DFT results

compound  space group  system  theory  remark  result
Fe0.75Cr0.25  Im-3m, No. 229  random solid solution  r2SCAN  One of its two starts of the spins gave no result, and may have been far lower, so its energies are only upper limits  mean abs. μ_spin in Cr spheres 2.15 Bohr magnetons; mean abs. μ_spin in Fe spheres 2.70 Bohr magnetons
Zn0.75Cu0.25O  P6_3mc, No. 186  random solid solution  r2SCAN  -  mean abs. μ_spin in Cu spheres 0.63 Bohr magnetons; mean abs. μ_spin in O spheres 0.08 Bohr magnetons
Fe0.5Mo0.5  Im-3m, No. 229  random solid solution  r2SCAN  -  mean abs. μ_spin in Fe spheres 2.68 Bohr magnetons; mean abs. μ_spin in Mo spheres 0.13 Bohr magnetons
Cr3.75V1.25Si3  I4/mcm, No. 140  random solid solution  r2SCAN  -  mean abs. μ_spin in Cr spheres 1.67 Bohr magnetons; mean abs. μ_spin in V spheres 0.56 Bohr magnetons
LaV0.75Rh0.25O3  P2_1/c, No. 14  random solid solution  r²SCAN+U  -  mean abs. μ_spin in V spheres 1.48 Bohr magnetons
Sr0.938Cr0.062O  Fm-3m, No. 225  random solid solution  r2SCAN  -  mean abs. μ_spin in Cr spheres 3.22 Bohr magnetons
LuV0.5Fe0.5O3  Pnma  random alloy  r²SCAN+U  -  mean abs. μ_spin in Fe spheres 3.93 Bohr magnetons; mean abs. μ_spin in V spheres 1.44 Bohr magnetons
Fe0.5Ni0.5Si  P2_13, No. 198  random solid solution  r2SCAN  -  mean abs. μ_spin in Fe spheres 0.45 Bohr magnetons
Bi1.75Cr0.25S3  P1, No. 1  random solid solution  r²SCAN+rVV10  The cell didn't keep the structure that is given, since its atoms moved up to 1.4 Å from their sites, so its values are those of a distorted form  mean abs. μ_spin in Cr spheres 2.75 Bohr magnetons
Be0.5Mn0.5Se  F-43m, No. 216  random solid solution  r2SCAN  -  mean abs. μ_spin in Mn spheres 4.22 Bohr magnetons
Be0.25Mn0.75Se  F-43m, No. 216  random solid solution  r2SCAN  -  mean abs. μ_spin in Mn spheres 4.23 Bohr magnetons
Ti0.75Fe2.25AlC  Pm-3m, No. 221  random solid solution  r2SCAN  -  mean abs. μ_spin in Fe spheres 2.20 Bohr magnetons; mean abs. μ_spin in Ti spheres 0.08 Bohr magnetons
La0.625Y0.375VO3  P2_1/c, No. 14  random solid solution  r²SCAN+U  -  mean abs. μ_spin in V spheres 1.49 Bohr magnetons
Mo0.5Ta0.5Se2  P6_3/mmc, No. 194  random solid solution  r²SCAN+rVV10  -  mean abs. μ_spin in Mo spheres 0.13 Bohr magnetons
Ru0.25Ir0.75O2  P42/mnm  random alloy  r2SCAN  -  mean abs. μ_spin in Ir spheres 0.08 Bohr magnetons; mean abs. μ_spin in Ru spheres 0.46 Bohr magnetons
NbNi0.25Cr0.75P  Pnma, No. 62  random solid solution  r2SCAN  -  mean abs. μ_spin in Nb spheres 0.10 Bohr magnetons; mean abs. μ_spin in Cr spheres 1.57 Bohr magnetons; mean abs. μ_spin in Ni spheres 0.09 Bohr magnetons
Ti0.75Hf0.25CuSn  P6_3mc, No. 186  random solid solution  r2SCAN  -  mean abs. μ_spin in Ti spheres 0.36 Bohr magnetons
Lu0.75Y0.25VO3  Pnma, No. 62  random solid solution  r²SCAN+U  -  mean abs. μ_spin in V spheres 1.52 Bohr magnetons
Ba0.5Ca1.5CuO3  Immm, No. 71  random solid solution  r2SCAN  -  mean abs. μ_spin in Cu spheres 0.46 Bohr magnetons
Ti3.667Nb1.333Te4  I4/m, No. 87  random solid solution  r2SCAN  -  mean abs. μ_spin in Ti spheres 0.84 Bohr magnetons; mean abs. μ_spin in Nb spheres 0.31 Bohr magnetons
La2NiPt0.5Ti0.5O6  P2_1/c, No. 14  random solid solution  r²SCAN+U  -  mean abs. μ_spin in Ni spheres 1.68 Bohr magnetons
Mn0.5Ti0.5B  Pnma  random alloy  r2SCAN  -  mean abs. μ_spin in Mn spheres 2.41 Bohr magnetons; mean abs. μ_spin in Ti spheres 0.22 Bohr magnetons
Ni0.5Fe0.5CO3  R-3c, No. 167  random solid solution  r²SCAN+U  -  mean abs. μ_spin in Fe spheres 3.49 Bohr magnetons; mean abs. μ_spin in Ni spheres 1.72 Bohr magnetons
Ni1.5Mg0.5GeO4  Fd-3m, No. 227  random solid solution  r²SCAN+U  -  mean abs. μ_spin in Ni spheres 1.70 Bohr magnetons; mean abs. μ_spin in O spheres 0.05 Bohr magnetons
In0.75Mo0.25N  P63mc  random alloy  r2SCAN  The cell didn't keep the structure that is given, since its atoms moved up to 1.2 Å from their sites, so its values are those of a distorted form  mean abs. μ_spin in Mo spheres 0.27 Bohr magnetons
Mo0.5Ir0.5O2  P4_2/mnm, No. 136  random solid solution  r²SCAN+U  -  mean abs. μ_spin in Ir spheres 0.16 Bohr magnetons; mean abs. μ_spin in Mo spheres 1.11 Bohr magnetons; mean abs. μ_spin in O spheres 0.07 Bohr magnetons
Ca0.625Sr0.375V4O9  P4/n, No. 85  random solid solution  r²SCAN+U  -  mean abs. μ_spin in V spheres 0.70 Bohr magnetons
V0.5Ti0.5O2  Pnma, No. 62  random solid solution  r²SCAN+U  -  mean abs. μ_spin in V spheres 0.78 Bohr magnetons
Sr2V0.25Rh0.75O4  I4/mmm, No. 139  random solid solution  r²SCAN+U  -  mean abs. μ_spin in Rh spheres 0.35 Bohr magnetons
Mg0.938Ni0.062S  Fm-3m  random alloy  r2SCAN  -  mean abs. μ_spin in Ni spheres 1.50 Bohr magnetons
GdTi0.75Mn0.25O3  Pnma, No. 62  random solid solution  r²SCAN+U  -  mean abs. μ_spin in Gd spheres 6.83 Bohr magnetons; mean abs. μ_spin in Ti spheres 0.46 Bohr magnetons; mean abs. μ_spin in Mn spheres 4.10 Bohr magnetons
Cd0.75Ti0.25S  P6_3mc, No. 186  random solid solution  r²SCAN+rVV10  -  mean abs. μ_spin in Ti spheres 1.39 Bohr magnetons